First-principles data

crystal, case, functional, remark, result
Bi_2 cluster on the clean Ta-terminated θ-TaN(0001) surface, without surface reaction, RPBE, the same calculation in r2SCAN+rVV10 missed its lab check, energy of the heaped or upright form less the flat-lying form 3.67 eV
isolated V⁰–V⁰ atom pair, "lowest-lying state found, unrestricted orbitals", scalar-relativistic r2SCAN, -, total spin squared ⟨S²⟩ at an interatomic distance of 0.2 Å 0.41; total spin squared ⟨S²⟩ at an interatomic distance of 0.25 Å 2.01; total spin squared ⟨S²⟩ at an interatomic distance of 0.3 Å 2.01; total spin squared ⟨S²⟩ at an interatomic distance of 0.35 Å 2.00; total spin squared ⟨S²⟩ at an interatomic distance of 0.4 Å 2.00; total spin squared ⟨S²⟩ at an interatomic distance of 0.45 Å 2.02